DFT results

At the DFT-r2SCAN level, Pd2Sn3 in P63/mmc (remark: metallic, and in good metals electrons carry most of the heat) shows a Pugh ratio (K/G) of 2.97, a longitudinal wave velocity of 4.05 km/s, a speed of sound (transverse waves) of 1.95 km/s, a Debye-averaged speed of sound of 2.20 km/s, a Debye temp. of 235 K and a minimum phonon thermal conductivity of 0.57 W/m·K.

According to DFT-r2SCAN, Bi₃(Se₂O₅)(SeO₃)₃F in No. 4 has a Bi 6s electron count per atom (filled states) of 1.9, an occupied Bi 6s band center relative to the valence band maximum of -7.85 eV, a Bi 6p electron count per atom (filled states) of 1.2, an occupied Bi 6p band center relative to the valence band maximum of -4.04 eV, a Se 4p electron count per atom (filled states) of 2.1 and an occupied Se 4p band center relative to the valence band maximum of -4.71 eV.